First-principles data

Fe2GaAs in P21 by LDA (remark: doubtful) → formation energy from the elements -0.25 eV/atom
InGaS3 in R-3, rhombohedral by PBE+D3(BJ) → formation energy from the elements -0.68 eV/atom
Zr2CN in P-3m1, trigonal by LAK (remark: doubtful: it includes the strain energy of another functional's geometry) → formation energy from the elements -1.42 eV/atom
ordered Zr0.5Hf0.5O2 in P-4m2, tetragonal by PBE → formation energy from the elements -3.42 eV/atom
wurtzite germanium carbide in P63mc, hexagonal by r2SCAN → formation energy from the elements 0.32 eV/atom
CeCdCuO4 in I4mm, tetragonal by SevenNet-0 (machine-learned potential) → formation energy from the elements -1.82 eV/atom
Mn2CoFeGe2 in P-6m2, hexagonal by PBE (remark: doubtful: it includes the strain energy of another functional's geometry) → formation energy from the elements -0.11 eV/atom
IrRh2Al3 in Cmmm, orthorhombic by r2SCAN (remark: doubtful: it includes the strain energy of another functional's geometry) → formation energy from the elements -1.14 eV/atom
Zn3In2S6 in P3m1, trigonal by rev-vdW-DF2 → formation energy from the elements -0.73 eV/atom
LiCu3Ru2S6 in C2/m, monoclinic by PBE → formation energy from the elements -0.29 eV/atom
Ni6Si2Ge in P-6, hexagonal by PBEsol → formation energy from the elements -0.54 eV/atom
BaNi8P4 in I4/m, tetragonal by PBE → formation energy from the elements -0.64 eV/atom
MgIn2TiN4 in P-6m2, hexagonal by PET-OMat-S (machine-learned potential) → formation energy from the elements -0.43 eV/atom
HfWO5 in Pm, monoclinic by PBEsol → formation energy from the elements -2.70 eV/atom
SnGe2SiS5 in Cm, monoclinic by MACE-MPA-0 (machine-learned potential) → formation energy from the elements -0.25 eV/atom
AgNa2N in P4/mmm, tetragonal by PET-OMat-S (machine-learned potential) → formation energy from the elements 0.18 eV/atom
cesium aluminum molybdate in P-3m1, trigonal by r2SCAN (remark: doubtful: it includes the strain energy of another functional's geometry) → formation energy from the elements -2.51 eV/atom
TiPd6Ge3Si3 in P3m1 by PBE (remark: not the ground state) → formation energy from the elements -0.34 eV/atom
In4TiAlAs5P in Cm, monoclinic by PBE → formation energy from the elements -0.25 eV/atom
HfSiC2 in P3m1 by LDA → formation energy from the elements -0.07 eV/atom
Ag3FBr2 in P-3m1 by SevenNet-0 (machine-learned potential) → formation energy from the elements -0.60 eV/atom
Co2RuPdSi8 in Pmm2, orthorhombic by PBE → formation energy from the elements -0.36 eV/atom
Ba2TiSnO6 in Pmm2, orthorhombic by PBEsol (remark: doubtful: it includes the strain energy of another functional's geometry) → formation energy from the elements -2.73 eV/atom
L12 ZnPt3 in Pm-3m by MACE-MPA-0 (machine-learned potential) → formation energy from the elements -0.33 eV/atom